{"formula": "amorphous SiO2 with 4.1 OH per nm²", "case": "trimethylaluminium adsorbed on a full inhibitor layer of acetic acid (bound by AcOH + OH* → C2H3O2* + H2O; 3.4 per nm²), 1.45 nm² cell, gas at 10 Pa", "xc": "transition-state theory on rev-vdW-DF2//r2SCAN+rVV10", "remark": "not checked against measurements; one patch of a glass that a learned potential made; the slab has a lower form; with estimated vibrations", "log10 of the equilibrium site occupancy (fraction of sites) by the intact molecule at 250 °C, neglecting reactions": -4.5}
{"formula": "amorphous Si3N4 with 4.3 NH2 and 4.3 NH per 100 Å² of surface", "case": "bis(cyclopentadienyl)cobalt adsorbed, surface cell area 1.16 nm², p = 10 Pa", "xc": "transition-state theory on optB88-vdW//r2SCAN+rVV10", "remark": "not checked against measurements; one patch of a glass that a learned potential made; the slab has a lower form", "log10 of the equilibrium site occupancy (fraction of sites) by the intact molecule at 250 °C, neglecting reactions": -5.8}
{"formula": "clean Cu(111)", "case": "trichloro(cyclopentadienyl)hafnium adsorbed on a full inhibitor layer of acetylacetone (enol) (bound by Hacac → C5H7O2* + ½ H2; 2.7 per nm²), less one molecule per cell,, surface cell area 1.48 nm², p = 10 Pa", "xc": "transition-state theory on r2SCAN+rVV10", "remark": "not checked against measurements; the inhibitors move aside, over an unknown barrier; with estimated vibrations", "log10 of the equilibrium site occupancy (fraction of sites) by the intact molecule at 250 °C, neglecting reactions": -3.9}
{"formula": "clean W(110)", "case": "trimethylaluminium adsorbed on a full inhibitor layer of (dimethylamino)trimethylsilane (bound by SiMe3(NMe2) → SiC5H14N* + ½ H2; 2.0 per nm²), less one molecule per cell,, surface cell area 1.48 nm², p = 10 Pa", "xc": "transition-state theory on r2SCAN+rVV10", "remark": "not checked against measurements; with estimated vibrations", "log10 of the equilibrium site occupancy (fraction of sites) by the intact molecule at 250 °C, neglecting reactions": 0.0}
{"formula": "clean Ru(0001)", "case": "HfCl4 adsorbed on a full inhibitor layer of bis(dimethylamino)dimethylsilane (bound by SiMe2(NMe2)2 → SiC6H17N2* + ½ H2; 1.9 per nm²), surface cell area 1.57 nm², p = 10 Pa", "xc": "transition-state theory on optB88-vdW//r2SCAN+rVV10", "remark": "not checked against measurements; with estimated vibrations", "log10 of the equilibrium site occupancy (fraction of sites) by the intact molecule at 250 °C, neglecting reactions": -5.8}
{"formula": "a-Al2O3 with an OH site density of 7.2 sites/nm²", "case": "butanal adsorbed, surface cell area 1.11 nm², p = 10 Pa", "xc": "transition-state theory on rev-vdW-DF2//r2SCAN+rVV10", "remark": "not checked against measurements; includes a surface proton's move; one patch of a glass that a learned potential made; the slab has a lower form", "log10 of the equilibrium site occupancy (fraction of sites) by the intact molecule at 250 °C, neglecting reactions": -4.8}
{"formula": "Si0.5Ge0.5(100), with OH on each dimer's Si and H on its Ge, on alternate sides of the row", "case": "butanethiol adsorbed, surface cell area 1.22 nm², p = 10 Pa", "xc": "transition-state theory on rev-vdW-DF2//r2SCAN+rVV10", "remark": "not checked against measurements; one random arrangement of the alloy", "log10 of the equilibrium site occupancy (fraction of sites) by the intact molecule at 250 °C, neglecting reactions": -7.8}
{"formula": "a-HfO2 with an OH site density of 6.7 sites/nm²", "case": "HfI4 adsorbed on a full inhibitor layer of acetic acid (bound by AcOH + OH* → C2H3O2* + H2O; 6.7 per nm²), surface cell area 1.19 nm², p = 10 Pa", "xc": "transition-state theory on r2SCAN+rVV10", "remark": "not checked against measurements; one patch of a glass that a learned potential made; with estimated vibrations", "log10 of the equilibrium site occupancy (fraction of sites) by the intact molecule at 250 °C, neglecting reactions": -0.2}